When tetragonal Sc-Pd-Au compound Sc2PdAu (P4/mmm, #123) is calculated with hybrid DFT (HSE06), the C13 is 91.70 GPa, the C33 is 158.4 GPa, the C44 is 45.77 GPa, the Poisson's ratio (Voigt–Reuss–Hill average) is 0.335, the v_L (polycrystal) is 4.445 km/s and the transverse sound velocity v_t of the polycrystalline aggregate is 2.213 km/s.
When rhombohedral Sr-Ir-Cu-Zn compound SrIrCuZn (R3m, #160) is calculated with DFT (PBEsol), the C13 is 18.89 GPa, the C33 is 104.8 GPa, the C44 is 13.17 GPa, the Poisson's ratio (Voigt–Reuss–Hill average) is 0.316, the v_L (polycrystal) is 3.700 km/s and the transverse sound velocity v_t of the polycrystalline aggregate is 1.921 km/s.
When tetragonal iridium tantalum oxide IrTaO4 (I4_1md, #109) is calculated with hybrid DFT (HSE06), the C13 is 215.6 GPa, the C33 is 370.4 GPa, the C44 is 95.78 GPa, the Poisson's ratio (Voigt–Reuss–Hill average) is 0.341, the v_L (polycrystal) is 6.104 km/s and the transverse sound velocity v_t of the polycrystalline aggregate is 2.997 km/s.
When GaAlSe3 (R3c) is calculated with DFT (r2SCAN), the C13 is 43.12 GPa, the C33 is 143.9 GPa, the C44 is 24.70 GPa, the Poisson's ratio (Voigt–Reuss–Hill average) is 0.315, the v_L (polycrystal) is 4.857 km/s and the transverse sound velocity v_t of the polycrystalline aggregate is 2.526 km/s.
We ran DFT (PBEsol) on tetragonal indium gallium aluminum phosphide In2GaAl3P6 (P-4m2, #115) and found that its C13 is 60.93 GPa, its C33 is 115.0 GPa, its C44 is 52.82 GPa, its Poisson's ratio (Voigt–Reuss–Hill average) is 0.280, its empirically predicted hardness H_V is 6.198 GPa and its v_L (polycrystal) is 6.128 km/s.
When tetragonal scandium gallium aluminum nitride Sc2GaAlN4 (P4/mmm, #123) is calculated with DFT (PBEsol), the C13 is 131.3 GPa, the C33 is 374.5 GPa, the C44 is 176.8 GPa, the Poisson's ratio (Voigt–Reuss–Hill average) is 0.204, the v_L (polycrystal) is 9.333 km/s and the transverse sound velocity v_t of the polycrystalline aggregate is 5.690 km/s.
When trigonal PbH2CdO2Cl2 (P3m1, #156) is calculated with DFT (PBEsol), the C13 is 34.63 GPa, the C33 is 46.55 GPa, the C44 is 12.94 GPa, the Poisson's ratio (Voigt–Reuss–Hill average) is 0.378, the v_L (polycrystal) is 3.299 km/s and the transverse sound velocity v_t of the polycrystalline aggregate is 1.463 km/s.
When rhombohedral sodium iridium sulfide NaIrS2 (R-3m, #166) is calculated with DFT (PBEsol), the C13 is 43.95 GPa, the C33 is 74.99 GPa, the C44 is 26.85 GPa, the Poisson's ratio (Voigt–Reuss–Hill average) is 0.282, the v_L (polycrystal) is 4.374 km/s and the transverse sound velocity v_t of the polycrystalline aggregate is 2.411 km/s.
When rhombohedral Sc2SbSe (R-3m, #166) is calculated with DFT (r2SCAN), the C13 is 55.30 GPa, the C33 is 124.2 GPa, the C44 is 62.81 GPa, the Poisson's ratio (Voigt–Reuss–Hill average) is 0.243, the v_L (polycrystal) is 5.135 km/s and the transverse sound velocity v_t of the polycrystalline aggregate is 2.992 km/s.
We ran BLYP+U on trigonal Be3MgS3Se (P3m1, #156) and found that its C13 is 31.51 GPa, its C33 is 168.2 GPa, its C44 is 32.18 GPa, its Poisson's ratio (Voigt–Reuss–Hill average) is 0.254, its v_L (polycrystal) is 6.862 km/s and its transverse sound velocity v_t of the polycrystalline aggregate is 3.942 km/s.
We ran DFT-LDA on hexagonal magnesium copper phosphide MgCuP (P6_3mc, #186) and found that its C13 is 56.42 GPa, its C33 is 136.3 GPa, its C44 is 53.04 GPa, its Poisson's ratio (Voigt–Reuss–Hill average) is 0.306, its v_L (polycrystal) is 5.985 km/s and its transverse sound velocity v_t of the polycrystalline aggregate is 3.164 km/s.
When InGaAl4As6 (P3m1) is calculated with DFT (PBEsol), the C13 is 34.24 GPa, the C33 is 142.2 GPa, the C44 is 29.07 GPa, the Poisson's ratio (Voigt–Reuss–Hill average) is 0.276, the empirically predicted hardness H_V is 5.435 GPa and the v_L (polycrystal) is 5.175 km/s.
We ran rVV10 on trigonal Hf2ZrS4Se2 (P3m1, #156) and found that its C13 is 11.22 GPa, its C33 is 42.74 GPa, its C44 is 10.17 GPa and its Poisson's ratio (Voigt–Reuss–Hill average) is 0.239.
We ran DFT (PBEsol) on trigonal mercury zinc sulfide HgZnS2 (P3m1, #156) and found that its C13 is 47.88 GPa, its C33 is 127.9 GPa, its C44 is 19.80 GPa, its Poisson's ratio (Voigt–Reuss–Hill average) is 0.349, its v_L (polycrystal) is 3.947 km/s and its transverse sound velocity v_t of the polycrystalline aggregate is 1.901 km/s.
We ran DFT (PBEsol) on Ti2Pt2GeSi (R3m) and found that its C13 is 113.6 GPa, its C33 is 295.2 GPa, its C44 is 61.31 GPa, its Poisson's ratio (Voigt–Reuss–Hill average) is 0.325, its v_L (polycrystal) is 5.271 km/s and its transverse sound velocity v_t of the polycrystalline aggregate is 2.687 km/s.
We ran DFT (PBEsol) on rhombohedral tungsten gallium carbide W2GaC (R3m, #160) and found that its C13 is 225.7 GPa, its C33 is 363.2 GPa, its C44 is 141.2 GPa, its Poisson's ratio (Voigt–Reuss–Hill average) is 0.319, its v_L (polycrystal) is 4.790 km/s and its transverse sound velocity v_t of the polycrystalline aggregate is 2.470 km/s.